DFT results

Ta<sub>2</sub>V<sub>3</sub>Os (No. 166) was studied in PBEsol with the coupling to phonons, where its γ equals 13.02 mJ/(mol K²).